{"formula": "Sr₂ZnSi₂O₇", "sg": "P4̄2₁m, tetragonal", "case": "hole transport", "xc": "HSE06 with spin–orbit coupling", "thermoelectric power at 900 K and a carrier density of 1e+18 cm⁻³ [uV/K]": 747, "thermoelectric power at 900 K and a carrier density of 1e+19 cm⁻³ [uV/K]": 549, "thermoelectric power at 900 K and a carrier density of 1e+20 cm⁻³ [uV/K]": 352, "thermoelectric power at 900 K and a carrier density of 1e+21 cm⁻³ [uV/K]": 163}
{"formula": "Al₅As₂PSe₃", "sg": "Pmm2, orthorhombic", "xc": "DFT-r2SCAN", "C44 [GPa]": 35.3, "C55 [GPa]": 44.3, "C66 [GPa]": 15.9}
{"formula": "MgIn2O4", "sg": "Imma", "xc": "DFT-r2SCAN", "volume per atom [Å^3/atom]": 13}
{"formula": "La₃Ni", "sg": "Pnma, orthorhombic", "xc": "DFT-r2SCAN", "pressure shift rate of the highest-frequency vibrational mode [cm-1/GPa]": 4.5, "Grueneisen coefficient of the highest-lying vibrational mode": 0.80, "lowest mode Grüneisen parameter γi, excluding modes below 50 cm-1": -1.1, "bulk modulus of elasticity [GPa]": 23}
{"formula": "Sr4LaO(BO3)3", "sg": "Cm", "xc": "DFT-r2SCAN", "static relative permittivity": 10}
{"formula": "BaSiS3", "sg": "C2/c", "case": "at 300 K", "xc": "r2SCAN+rVV10", "intragranular κ_lat along the a axis (grain size 100 nm) [W/(m·K)]": 0.62, "κL along b in a single 100 nm grain [W/(m·K)]": 0.62, "κL along c in a single 100 nm grain [W/(m·K)]": 0.95}
{"formula": "Sr₂CaO₃", "sg": "Fddd, orthorhombic", "case": "hole transport", "xc": "r2SCAN with spin–orbit coupling", "(PF/τ)_max (300 K) [×10¹⁰ W/(m K² s)]": 37, "(PF/τ)_max (600 K) [×10¹⁰ W/(m K² s)]": 69, "(PF/τ)_max (900 K) [×10¹⁰ W/(m K² s)]": 76}
{"formula": "BaCaAs₂", "sg": "P6̄m2, hexagonal", "case": "free carriers (electrons)", "xc": "r2SCAN with spin–orbit coupling", "remark": "The undoped crystal's own electrons and holes change the coefficient by 10 μV/K or more up to 10¹⁸ per cm³ at 300 K, up to 10¹⁹ at 600 K and up to 10¹⁹ at 900 K, and the second set's often at heavier doping and lower temperature too. Those values hang on the gap, and on giving electrons and holes the same relaxation time. r2SCAN usually makes a gap too narrow. HSE06 gives these bands a gap of 0.44 eV", "thermoelectric power at room temperature and a carrier density of 1e+18 cm⁻³ [uV/K]": -296, "thermoelectric power at room temperature and a carrier density of 1e+19 cm⁻³ [uV/K]": -186, "thermoelectric power at room temperature and a carrier density of 1e+20 cm⁻³ [uV/K]": -61}